Crystal & Symmetry & System & Method & Result \\
\hline
Ga2Al3O8 & C2/m & -1% uniaxial strain along [100] & MACE-MPA-0 (machine-learned potential) & V/N 10.1 Å³ per atom \\
GeSi4C2 & R3m & +0.5% biaxial strain in the (0001) plane & DFT (r2SCAN) & lattice parameter a 3.399 Å; lattice parameter c 60.81 Å; volumetric mass density 3.423 g/cc; avg. NN distance r$_{NN}$ 1.992 Å; shortest center-to-vertex distance in the Ge coordination polyhedron 2.060 Å; longest Ge bond length in the first coordination shell 2.425 Å \\
Au$_{2}$SiO$_{3}$ & P2$_{1}$/m & - & rev-vdW-DF2 & V/N 14.5 Å³ per atom \\
MoPt & Pmma & +3% biaxial strain in the (001) plane, other dimensions held & DFT (r2SCAN) & avg. NN distance r$_{NN}$ 2.811 Å; shortest center-to-vertex distance in the Pt coordination polyhedron 2.811 Å; longest Pt bond length in the first coordination shell 2.853 Å \\